According to transition-state theory on r²SCAN+rVV10, the reaction Ru(chd)(CO)3 → Ru(chd)(CO)2* + CO (Ru(chd)(CO)3 = tricarbonyl(1,3-cyclohexadiene)ruthenium) at a full inhibitor layer of acetic acid (bound by AcOH + OH* → C2H3O2* + H2O; 3.4 per nm²) on amorphous SiO2 with 4.1 OH per nm² (1.45 nm² cell, gas at 10 Pa) (remark: not checked against measurements; one patch of a glass that a learned potential made; the slab has a lower form; with estimated vibrations) has a Arrhenius activation energy of the reaction from the adsorbed state (250 °C) of 1.71 eV, a log10 of the prefactor of the reaction from the adsorbed state in s⁻¹ (250 °C) of 13.9, a log10 of the rate constant of the reaction from the adsorbed state in s⁻¹ (250 °C) of -2.6, a log10 of the reverse rate constant in s⁻¹ (250 °C) of 10.1, a Arrhenius activation energy of desorption of the gaseous product (250 °C) of 0.25 eV and a log10 of the prefactor of desorption of the gaseous product in s⁻¹ (250 °C) of 13.5.